Calculated properties

Mg2HgZn3Te6 in P3m1 / r2SCAN / hole mass (harmonic mean over directions) 0.284 m_e
KAcSn$_2$Se$_4$ in I4/mmm / mBJ / hole mass (harmonic mean over directions) 0.102 m_e
CsPS$_2$ in R-3m / r2SCAN / hole mass (harmonic mean over directions) 0.514 m_e
lithium aluminum disulfide (LiAlS$_2$) in R-3m / vdW-DF2 / hole mass (harmonic mean over directions) 0.822 m_e
B$_4$PAsSb$_2$ in Pmm2 / r2SCAN / hole mass (harmonic mean over directions) 0.223 m_e
ZrHf$_2$S$_2$Se$_4$ in P3m1 / rVV10 / hole mass (harmonic mean over directions) 0.271 m_e / shear modulus (Hill average) 23.48 GPa / Young's modulus (Hill average) 58.12 GPa / elastic constant C11 118.3 GPa / elastic constant C12 25.23 GPa
Ga$_2$GeSe in I-42d / HSE06 (remark: doubtful) / hole mass (harmonic mean over directions) 0.147 m_e
Pb$_2$Ga$_2$O$_5$ in Ima2 / WC / hole mass (harmonic mean over directions) 0.631 m_e
HIrS2 in R3m / TASK / hole mass (harmonic mean over directions) 0.886 m_e
Hf2TeSe4S2 in C2 / mBEEF / hole mass (harmonic mean over directions) 0.556 m_e
SrGa$_4$S$_7$ in C2/c / r2SCAN (remark: doubtful) / hole mass (harmonic mean over directions) 1.200 m_e
Na$_2$MgZrS$_4$ in P2/m / r2SCAN+D3(BJ) / hole mass (harmonic mean over directions) 0.703 m_e
CsHg$_2$InSe$_4$ in I222 / r2SCAN+rVV10 (remark: doubtful) / hole mass (harmonic mean over directions) 1.246 m_e
MgHg$_2$ZnTe$_4$ in P-4m2 / MS-B86bl / hole mass (harmonic mean over directions) 0.117 m_e
CsRbCdCa$_2$O$_4$ in Cm / PBEsol (remark: doubtful) / hole mass (harmonic mean over directions) 2.222 m_e
Cd$_2$AsAt in I-42d / r2SCAN-L / hole mass (harmonic mean over directions) 0.151 m_e
Li$_2$YBiTe$_4$ in P2/m / mBJ / hole mass (harmonic mean over directions) 0.323 m_e
Ca$_2$BN$_2$H in R-3m / PBEsol (remark: doubtful) / hole mass (harmonic mean over directions) 6.146 m_e
Al$_2$TaNbO$_8$ in Immm / AM05 / hole mass (harmonic mean over directions) 1.651 m_e
Cd5OSe4 in I-4m2 / PBEsol (remark: doubtful: the gap is so narrow that the bands may be inverted) / hole mass (harmonic mean over directions) 0.091 m_e
NaPtPS4 in I4/mcm / r2SCAN / hole mass (harmonic mean over directions) 1.439 m_e / highest zone-centre vibration of the computed cell 577.6 cm⁻¹
BaCdH$_2$O$_2$At$_2$ in Cm / LDA / hole mass (harmonic mean over directions) 0.958 m_e
Cs$_2$MgPbS$_4$ in I-42m / PBEsol+D3 / hole mass (harmonic mean over directions) 0.666 m_e / shear modulus (Hill average) 13.31 GPa / Young's modulus (Hill average) 34.03 GPa / elastic constant C11 47.68 GPa / elastic constant C12 10.14 GPa
TiAs$_2$O$_6$F$_2$ in P-3 / rVV10 (remark: doubtful) / hole mass (harmonic mean over directions) 3.875 m_e